Calculated properties

Formula, Symmetry, Theory, Lowest optical phonon at the zone centre (negative if imaginary) [cm⁻¹]
AgAl6, #12, MACE-MPA-0 (machine-learned potential), 85.51
ordered Ga0.2Al0.8P0.6Sb0.4, #160, SevenNet-0+D3(BJ) (machine-learned potential), 29.76